Computed values

Ba₃(BO₃)P (P6₃/mmc), (10-12) face
functional: r2SCAN+rVV10
surface energy: 0.80 J/m²

Sr₃NiOs₂O₉ (P-3m1), (10-11) face
functional: r²SCAN
remark: may be polar
surface energy: 1.32 J/m²

Zn₂Si₂SbAs₃ (C2), (001) face
functional: r²SCAN
remark: may be polar
surface energy: 0.86 J/m²

Fe₂Ir (Cmcm), (010) face
functional: r²SCAN
surface energy: 2.18 J/m²